1. near-interfacial V_In defect with one H atom added, a-HfO2 on a-In2O3, 3.0 Å into the a-In2O3 from interface 1: HSE06 (remark: one site in one model) net spin moment of the cell at charge -2 0.00 μB, shortest bond distance from the H atom, to a neighbouring O, charge state -2 0.971 Å, intrinsic atomic orbital charge, H atom, q = -2 0.38 e
2. Si dangling bond (backed by two N and one O) with added Cl near the interface of Si4O5N2 on Si(001), 1.9 Å into the a-Si4O5N2 from interface 1: HSE06 (remark: one site in one model) net spin moment of the cell at charge 0 0.00 μB, shortest bond distance from the Cl atom, to a neighbouring Si, charge state 0 2.035 Å, intrinsic atomic orbital charge, Cl atom, q = 0 -0.27 e
3. oxygen interstitial close to the SiO2/Si3N4 interface, 0.5 Å inside a-Si3N4 from interface 1, Si coordination number 2 (q = +1) and 2 (q = -2): HSE06 (remark: one site in one model) net spin moment of the cell at charge +1 1 μB, shortest bond distance from the O atom, to a neighbouring Si, charge state +1 1.615 Å, intrinsic atomic orbital charge, O atom, q = +1 -0.89 e, largest atomic Hirshfeld spin population, on N, charge state +1 0.38 μB
4. Pd substitutional at the Mo site of freestanding single-layer 2H-MoTe2: HSE06 (remark: the spin is unsure; such sites, shapes and spins missed their lab check) total spin moment, charge state +1 3 μB
5. oxygen vacancy (V_O) close to the interface between amorphous SiO2 and amorphous InGaZnO4 (model 2), interface 2, depth 3.0 Å into a-SiO2, 2 silicon neighbors: HSE06 (remark: one site in one model) net spin moment of the cell at charge +1 1 μB, d_min(Si–Si) across the vacancy, q = +1 2.93 Å, largest atomic Hirshfeld spin population, on Si, charge state +1 0.57 μB
6. V_O near the interface of amorphous HfO2 deposited on monolayer WS2, interface 1, depth 5.2 Å into a-HfO2, 4 hafnium neighbors: HSE06+D3(BJ) (remark: one site in one model) net spin moment of the cell at charge +1 1 μB, d_min(Hf–Hf) across the vacancy, q = +1 3.34 Å, largest atomic Hirshfeld spin population, on Hf, charge state +1 0.24 μB
7. interstitial H near the interface of amorphous Al2O3 on amorphous InGaZn4O7, 1.5 Å into the amorphous Al2O3 from interface 2, bonded to 1 O at charge +1, bonded to 2 In at charge -1: HSE06 (remark: one site in one model) net spin moment of the cell at charge +1 0.00 μB, shortest bond distance from the H atom, to a neighbouring O, charge state +1 0.962 Å, intrinsic atomic orbital charge, H atom, q = +1 0.37 e
8. O vacancy next to 2 substitutional N on 2 neighboring O sites, near the interface of amorphous Al2O3 on amorphous InGaZnO4, 1.2 Å into the a-Al2O3 from interface 1: HSE06 (remark: one site in one model) net spin moment of the cell at charge +4 2 μB, largest atomic Hirshfeld spin population, on N, charge state +4 1.32 μB
9. I_Se point defect in suspended monolayer 1T-PtSe2: HSE06 (remark: the spin is unsure; such sites, shapes and spins missed their lab check) total spin moment, charge state -1 2 μB
10. Ga dangling bond (backed by three N) with added O near the interface of SiO2 on the polar faces of GaN, 0.6 Å deep in GaN, interface 1, Ga-face (0001) GaN/SiO2: HSE06 (remark: one site in one model; the passivant also bonds to other atoms) net spin moment of the cell at charge 0 1 μB, shortest bond distance from the O atom, to a neighbouring Ga, charge state 0 1.96 Å, intrinsic atomic orbital charge, O atom, q = 0 -0.52 e, largest atomic Hirshfeld spin population, on O, charge state 0 0.66 μB
11. undercoordinated Si atom with three Si neighbours near the interface of an Al2O3/SiO2 stack on Si(001), d = 0.5 Å into Si, interface 1: upper Si(001)/SiO2: HSE06 (remark: one site in one model) net spin moment of the cell at charge -1 0.00 μB, length of the shortest bond formed by the Si atom, with Si, in the -1 charge state 2.396 Å, intrinsic atomic orbital charge, Si atom, q = -1 -0.32 e
12. Cl_Se–V_Se complex with both defects in the same Se plane of free-standing monolayer 2H-WSe2: HSE06 (remark: such sites, shapes and spins missed their lab check) total spin moment, charge state +1 0.0 μB, d_min(Cl–W) in charge state +1 2.43 Å, net Bader charge of Cl in the +1 charge state -0.59 e, total spin moment, charge state 0 1 μB, d_min(Cl–W) in charge state 0 2.45 Å, net Bader charge of Cl in the 0 charge state -0.60 e
13. free-standing h-BN monolayer with one B vacancy and one Ar atom on its surface, activated complex for permeation: HSE06-D3(BJ) on r2SCAN+rVV10 geometries total magnetic moment 1 μB, size of the largest atomic moment that opposes the main one (in its PAW sphere) 0.60 μB, size of the largest atomic moment (in its PAW sphere) 0.62 μB, calculated Eg at Γ (71-atom periodic sheet) 3.68 eV
14. O vacancy with added N near the interface of orthorhombic Hf0.5Zr0.5O2(100) on amorphous SiO2, located 0.7 Å inside the orthorhombic Hf0.5Zr0.5O2 layer from interface 1: HSE06 (remark: one site in one model) net spin moment of the cell at charge +3 0.00 μB, shortest bond distance from the N atom, to a neighbouring O, charge state +3 1.418 Å, intrinsic atomic orbital charge, N atom, q = +3 -0.15 e
15. interstitial hydrogen near the Si(001)/SiO2 interface (model 3), 0.5 Å inside a-SiO2 from interface 1, Si coordination number 1 (q = +1) and 1 (q = -1): HSE06 (remark: one site in one model) net spin moment of the cell at charge +1 0.00 μB, shortest bond distance from the H atom, to a neighbouring Si, charge state +1 1.465 Å, intrinsic atomic orbital charge, H atom, q = +1 -0.10 e
16. B_S point defect in suspended monolayer 1T-SnS2: HSE06 (remark: the same atoms are lower as another defect; such sites, shapes and spins missed their lab check) total spin moment, charge state 0 1 μB, d_min(B–S) in charge state 0 1.82 Å, net Bader charge of B in the 0 charge state 0.23 e, total spin moment, charge state -1 0.0 μB, d_min(B–S) in charge state -1 1.89 Å, net Bader charge of B in the -1 charge state 0.09 e
17. Si vacancy near the pseudomorphic Si0.75Ge0.25/Si(001) interface, 2.1-Å depth into Si0.75Ge0.25 relative to interface 1, bonded to 4 Si atoms: HSE06 (remark: one site in one model) net spin moment of the cell at charge -2 0.00 μB, d_min(Si–Si) across the vacancy, q = -2 2.58 Å
18. regular Hf atom (as a self-trapping site) near the interface of amorphous HfO2 on amorphous SiO2, interface 1, depth 1.7 Å into a-HfO2, 6 oxygen neighbors: HSE06 (remark: one site in one model) net spin moment of the cell at charge -2 0.00 μB
19. freestanding single-vacancy graphene (one C removed) with one H atom on it, activated complex for permeation: HSE06-D3(BJ) on r2SCAN+rVV10 geometries (remark: the spin state depends on the k-mesh) total magnetic moment 1 μB
20. extra Zn atom in hydrogenated amorphous silicon carbide (SiC:H) with 42% H, charge +2 e, most stable site in each amorphous cell, cell-averaged: r²SCAN (remark: the glass is a bond-switching model; charge or spin leaves the guest in some cells) net spin moment 0 μB
21. Ga-for-Ge substitution in suspended single-layer GeSe with puckered (phosphorene-like) structure: HSE06 (remark: such sites, shapes and spins missed their lab check) total spin moment, charge state -1 0.0 μB, d_min(Ga–Se) in charge state -1 2.78 Å, net Bader charge of Ga in the -1 charge state 0.53 e
22. interstitial-type H defect near the boundary of non-crystalline HfO2 on non-crystalline InGaZn4O7, 1.1 Å from interface 1 in a-HfO2, bonded to 1 O for q = +1 and to 1 Hf + 1 Zn for q = -1: HSE06 (remark: one site in one model; its depth differs with its charge) net spin moment of the cell at charge -1 0.00 μB, shortest bond distance from the H atom, to a neighbouring Zn, charge state -1 1.642 Å, intrinsic atomic orbital charge, H atom, q = -1 -0.45 e
23. an adatom of Bi on free-standing monolayer 1T-ZrSe2: HSE06 (remark: such sites, shapes and spins missed their lab check) total spin moment, charge state +2 1 μB, d_min(Bi–Se) in charge state +2 2.67 Å, z(Bi) − z(outer atomic plane), charge state q = +2 1.88 Å, net Bader charge of Bi in the +2 charge state 0.93 e, total spin moment, charge state +1 0.0 μB, d_min(Bi–Se) in charge state +1 2.68 Å
24. an O vacancy with added F near the interface of amorphous HfO2 on amorphous In3GaZn2O8, 0.5 Å into the amorphous In3GaZn2O8 from interface 1: HSE06 (remark: one site in one model) net spin moment of the cell at charge +1 0.00 μB, shortest bond distance from the F atom, to a neighbouring Zn, charge state +1 1.99 Å, intrinsic atomic orbital charge, F atom, q = +1 -0.59 e
25. one H atom interacting with a free-standing 1H-WS2 monolayer containing one V_S on its top face, where it lands from below: HSE06-D3(BJ) on r2SCAN+rVV10 geometries total magnetic moment 1 μB, size of the largest atomic moment that opposes the main one (in its PAW sphere) 0.12 μB, size of the largest atomic moment (in its PAW sphere) 0.44 μB, calculated Eg at Γ (80-atom periodic sheet) 1.05 eV
26. Au adatom defect on a suspended 1T-HfS2 monolayer: HSE06 (remark: a carrier spreads over the cell; such sites, shapes and spins missed their lab check) total spin moment, charge state 0 1 μB, d_min(Au–S) in charge state 0 2.27 Å, z(Au) − z(outer atomic plane), charge state q = 0 0.77 Å, net Bader charge of Au in the 0 charge state 0.08 e
27. one H atom on free-standing monolayer h-BN with a four-atom hole (one N and its three neighbours) whose 6 rim atoms are replaced by O, landing-site geometry: HSE06-D3(BJ) on r2SCAN+rVV10 geometries total magnetic moment 1 μB, calculated Eg at Γ (68-atom periodic sheet) 5.81 eV
28. interstitial C near the interface of SiO2 on the polar faces of 4H-SiC, 3.3 Å into the amorphous SiO2 from interface 1, the Si face, (0001), of 4H-SiC against SiO2, bonded to 1 O + 1 Si at charge +2, bonded to 1 O + 2 Si at charge -2: HSE06 (remark: one site in one model) net spin moment of the cell at charge -2 0.00 μB, shortest bond distance from the C atom, to a neighbouring O, charge state -2 1.435 Å, intrinsic atomic orbital charge, C atom, q = -2 -0.81 e
29. single K interstitial in amorphous SiOₓ, x = 1.5, charge +1 e, most stable site in each amorphous cell, cell-averaged: r²SCAN (remark: the glass is a bond-switching model) net spin moment 0 μB
30. Ga dangling bond (backed by two As and one O) with Si in place of the Ga near the interface of Al2O3 on cation-terminated In0.5Ga0.5As(001), 0.4 Å below interface 1 on the In0.5Ga0.5As side, top Al2O3/cation-terminated In0.5Ga0.5As(001) interface: HSE06 (remark: one site in one model) net spin moment of the cell at charge 0 0.00 μB, shortest bond distance from the Si atom, to a neighbouring O, charge state 0 1.699 Å, intrinsic atomic orbital charge, Si atom, q = 0 0.54 e
31. V_O defect in the interface region of Al2O3 on GaN(0001), interface 1 between GaN (Ga face, (0001)) and amorphous Al2O3, 3.6 Å into the Al2O3, 3 Al nearest neighbours: HSE06 (remark: one site in one model) net spin moment of the cell at charge +1 1 μB, d_min(Al–Al) across the vacancy, q = +1 3.39 Å, largest atomic Hirshfeld spin population, on Al, charge state +1 0.38 μB
32. interstitial H near the interface of SiO2 on Si0.5Ge0.5(001) strained to Si, 2.1 Å into the Si0.5Ge0.5 from interface 1, bonded to 2 Si at charge +1, bonded to 1 Si at charge -1: HSE06 (remark: one site in one model; its depth differs with its charge) net spin moment of the cell at charge -1 0.00 μB, shortest bond distance from the H atom, to a neighbouring Si, charge state -1 1.666 Å, intrinsic atomic orbital charge, H atom, q = -1 -0.24 e